Simulation summary

bare β-Ga2O3 (010) surface, F atom (in F5W; bonded to W; F-W 1.86 Å) of reacted WF6 (split into F5W (on Ga and O) and F (on Ga)), adsorbed at an areal density of 0.73/nm² / r²SCAN on r²SCAN+rVV10 geometries (remark: the surface is metastable, as it has a lower form; other products may be lower) / initial-state Bader charge of F (no core hole) -0.56 e
In-Ga-O in the amorphous phase (In:Ga at. ratio 1:2), Ga atom (neighbours O at 1.83, 1.85, 1.89 and 1.91 Å; nearest metal Ga at 3.04 Å; 3.76 Å from the defect) at an O vacancy (charge +2; the missing O was bonded to 1 In and 2 Ga; nearest metals In at 2.1 Å, Ga at 2.2 Å, Ga at 2.4 Å, Ga at 3.0 Å and Ga at 3.7 Å) / HSE06 on r²SCAN geometries (remark: such values missed their lab check; a learned potential made the glass; includes a lasting rearrangement of the glass) / ⁷¹Ga C_Q 25.2 MHz / EFG tensor asymmetry 0.34
Si–O bond cleavage in Si(OSiH3)(OH)2-OH (a cluster model of SiO2) by H2PO4⁻ in aqueous solution, 1 M etchant, 3 more waters treated explicitly, associative channel / ωB97M-V/C-PCM//B3LYP-D4 (remark: this method missed its lab check) / free energy of activation ΔG_act (25 °C, max. rise from reactants or any prior minimum) 42.8 kJ/mol / log10 of the Eyring rate constant per bond (s⁻¹) at 25 °C and 1 M etchant 5.3
near-interface Ga dangling bond with three N back-bonds at SiO2 on both polar faces of Al0.25Ga0.75N, 0.6 Å into the Al0.25Ga0.75N from interface 1, the metal face, (0001), of Al0.25Ga0.75N against SiO2, total charge 0, reaction: among the atoms of Ga-Cl + H2O, a step that breaks Al-Cl and forms Al-O / HSE06 + transition-state theory with a kT/h prefactor (remark: one path at one site in one model; a more direct path may be much lower; not checked against measurements) / decimal log of the backward reaction rate in 1/s at 125 °C -10.4 / decimal log of the backward reaction rate in 1/s at 400 °C -0.6
amorphous InGaZnO_x (In/Ga/Zn molar ratio 5/1/3), In atom (bonded to 6 O; 3.64 Å from the defect) at an O vacancy (charge +2; the missing O was bonded to 1 In, 1 Ga and 1 Zn; nearest metals Ga at 1.8 Å, Zn at 2.1 Å, In at 2.4 Å, Zn at 3.3 Å and In at 3.4 Å) / DFT-r2SCAN (remark: such values missed their lab check, which had only other elements; a learned potential made the glass) / ¹¹⁵In C_Q -200 MHz / EFG tensor asymmetry 0.37
intermediate, Si-Ge cleavage in SiH(GeH3)(OH)-GeH3 by H2O with H3PO4 assistance (aq), cluster model of SiGe, 3 further explicit waters, etchant at 1 mol/L, direct path with no adduct; at this point: with the bond broken and a new group on the center / B3LYP-D4/C-PCM / Si–Ge(leaving group) distance 4.269 Å
Ir(acac)3* decomposition to Ir(acac)2* and acac* over Ir(100), acac: acetylacetonate / r²SCAN+rVV10//rev-vdW-DF2 (remark: this method puts whole depositions too far uphill) / Δ_rE for separately adsorbed species -2.56 eV
reactant adduct of the vapor-phase abstraction step Al(C2H5)3 + Br → Al(CH3CH)(C2H5)2 + HBr, calculated as a doublet / ωB97X-D3(BJ) / S − ΣS(free reactants) at 298 K, 1 bar -107.4 J/(mol K) / Al–Br bond length (additional bond between the reactants) 2.30 Å / Mayer bond order (MBO) of the additional Al–Br bond linking the reactants 1.05 / Hirshfeld fragment charge (first reactant) 0.25 e / fragment spin population of reactant 1 0.97
Ta at the Σ27 (115)[1-10] symmetric tilt grain boundary of fcc Cu, with 1.0 solute atoms per square nanometre / DFT-PBEsol (remark: the same calculation in r2SCAN missed its lab check; may depend on the cell's size) / ΔE_seg of the lowest-energy segregation site vs. the most stable bulk Cu site (negative = favourable) -0.58 eV
YF3(010) surface, reaction YI3* → Y vacancy + YI3(g) at a top Y atom (originally bonded to 8 F), 1.66 nm^2 surface supercell / r²SCAN+rVV10 (remark: not checked against measurements) / ΔE_des of the etch product 6.21 eV
In-Ga-O in the amorphous phase (In:Ga at. ratio 1:5), O atom (bonded to 1 In and 2 Ga; 2.75 Å from the defect) at interstitial H (charge -1; as a hydroxyl; nearest metals Ga at 2.6 Å, Ga at 2.7 Å, Ga at 2.8 Å, Ga at 2.9 Å and Ga at 3.0 Å) / LAK on r²SCAN geometries (remark: such values missed their lab check; a learned potential made the glass; metals trap two of the electrons, and in HSE06 such forms are almost never as stable as charge +1; includes a lasting rearrangement of the glass) / ¹⁷O quadrupole coupling constant (C_Q) 5.72 MHz
rhombohedral lithium tantalate (#161), LiNbO3-type phase, biaxial tension in (0001), ε_xx = ε_yy, σ_zz = 0, z normal to the plane / DFT-r2SCAN (remark: the structure may change to another form before the highest stress; past the first instability in r2SCAN) / mean in-plane Cauchy stress at a biaxial strain of 10.5% 13.1 GPa / mean in-plane Cauchy stress at a biaxial strain of 11% 13.0 GPa / mean in-plane Cauchy stress at a biaxial strain of 11.5% 13.0 GPa / mean in-plane Cauchy stress at a biaxial strain of 12% 13.2 GPa / mean in-plane Cauchy stress at a biaxial strain of 12.2% 13.8 GPa / mean in-plane Cauchy stress at a biaxial strain of 12.5% 14.4 GPa
GaN (10-10) face with all top gallium sites singly occupied by NH2 and all top nitrogen sites singly occupied by hydrogen, surface Ga atom (bonded to 3 N, and to S of the adsorbate; 1.8 Å below the adsorbate-free surface's top heavy atom) beside the adsorbed product of the step NH2* + H2S → SH* + NH3, adsorbed at an areal density of 1.01/nm² / r²SCAN ΔSCF on r²SCAN+rVV10 geometries (remark: its lab check passed, but had no case like this; the product may have lower forms) / Ga 2p3/2 BE shift from the substrate signal 0.29 eV / Ga 2p3/2 initial-state shift vs. the substrate line 0.20 eV / final-state (screening) contribution to the Ga 2p3/2 binding energy shift from the substrate line 0.09 eV
W on the Cu site at the (112)[1-10] symmetric tilt grain boundary in θ-CuAl2, 0.83 nm² per solute atom / DFT-r2SCAN (remark: not checked against measurements; the fracture surfaces are metastable) / effect of solute on work of separation, per solute atom, Rice-Wang (positive = cohesion-enhancing, negative = embrittling), ground-state solute site on either fracture surface 0.03 eV / change in ideal work of separation per area, solute in its most stable free-surface site on either side 0.01 J/m² / E(solute at its most stable site on either fracture surface) − E(solute substituted in bulk CuAl2) -0.99 eV
single Co adatom on bare rutile TiO2(110), no reaction with the surface / r²SCAN+rVV10 (remark: this method missed its lab check; an atom lies within the surface; depends on the slab's thickness) / adatom adsorption energy vs. free atom, sign chosen so that positive means bound 3.37 eV
amorphous In-Ga-Zn oxide (In:Ga:Zn = 2:3:1), O atom (bonded to 1 In, 2 Ga and 1 Zn at 1.94 to 2.30 Å), defect-free, quenched sample 6 / DFT-r2SCAN (remark: such values missed their lab check; a learned potential made the glass) / ¹⁷O quadrupole coupling constant (C_Q) 2.59 MHz / EFG tensor asymmetry 0.14
amorphous InGaZnO_x (In/Ga/Zn molar ratio 1/1/2), In atom (bonded to 5 O; 3.03 Å from the defect) at an O vacancy (charge 0; the missing O was bonded to 1 In and 2 Zn; nearest metals Zn at 1.6 Å, Zn at 1.6 Å, In at 2.1 Å, Zn at 2.8 Å and In at 3.0 Å) / DFT-r2SCAN (remark: not checked against measurements; a learned potential made the glass; with the core hole its sign may differ) / In 1s BE shift (initial state only) vs. mean In BE of the defect-free film -0.07 eV / In 1s BE shift (initial state only, same atom, defective minus pristine) 0.02 eV
α-cristobalite SiO2(101) with 4.9 single silanols per nm², band of the O-H stretch of weakly hydrogen-bonded OH bonded to Si (the higher in wavenumber of 2 such; 2 modes per cell) at the reacting site before the step O-H* + Mo(NMe2)4 → O-Mo(NMe2)3* + HNMe2, 1.6 nm² cell / r²SCAN+rVV10 (remark: such values missed their lab check in r2SCAN+rVV10; rough for a hydrogen-bonded group) / Morse estimate of the anharmonic vibrational wave number 3582 cm^-1
Mo2C (Pbcn), F trapped at a vacancy of Mo, F next to 3 Mo and 1 C / DFT-r2SCAN / minimum F-Mo distance 2.07 Å / minimum F-C distance 2.33 Å / distance from F to the nearest ideal Mo lattice site (vacant) 1.29 Å
reaction Ru(C2H5)Cp(CO)2* → RuCp(CO)2* + C2H5* on Ru(0001) precovered with 5.0 O per nm², cell cross-section 1.59 nm^2 / harmonic transition-state theory on r²SCAN+rVV10//rev-vdW-DF2 (remark: the same calculation in rev-vdW-DF2 missed its lab check on clean surfaces' barriers; the barrier may be too high, as the path starts above the reactants' lowest state; may be too fast, as any rise to the separated fragments isn't counted) / log10 of the forward rate coefficient in s⁻¹ at 200 °C 6.0 / log10 of the forward rate coefficient in s⁻¹ at 300 °C 7.2 / log10 of the forward rate coefficient in s⁻¹ at 400 °C 8.1
regular As-As bond + O, near the Al2O3/GaAs(001) interface, As-terminated, 1.0 Å inside the GaAs from interface 1, where its top As-terminated (001) surface meets Al2O3 / DFT-HSE06 (remark: one site in one model; the passivant doesn't stay bonded at the defect; the defect moves or rebonds away from this site) / net spin moment of the cell at charge +2 0.00 μB / d(O–Al), shortest bond of the O atom, q = +2 1.703 Å / IAO charge of the O atom, charge state +2 -0.89 e
the aqueous cleavage of the Si-O bond of Si(SiH3)3-OH (a cluster model of silicon) by water (helped by H3PO4), 3 further explicit waters, etchant at 1 mol/L, direct path with no adduct / r²SCAN-D4/SMD//B3LYP-D4 (remark: this method missed its lab check) / free energy of activation ΔG_act (25 °C, max. rise from reactants or any prior minimum) 76.5 kJ/mol / log10 of the Eyring rate constant per bond (s⁻¹) at 25 °C and 1 M etchant -0.6
polar o-HfO2 co-doped on the cation sublattice with Mg (3.12%) and Nb (6.25%), cell relaxed to zero stress, single Hf29Nb2MgO64 SQS, all units switched together through Pbcm, oxygen penetrating the cation planes / r²SCAN+rVV10 / volume per cation at the transition state 32.13 Å^3 / theoretical VBM–CBM gap (at the transition state) 3.66 eV
bare bixbyite In2O3(111), C atom (bonded to 3 H and N; one of 8 alike) of intact adsorbed Hf(NMe2)4, coverage 0.56 per nm² / HSE06 ΔSCF on r²SCAN+rVV10 geometries (remark: not checked against measurements) / core-level shift of C 1s, referenced to C bonded to 3 H and N in isolated Hf(NMe2)4, mean of 8 such atoms -0.10 eV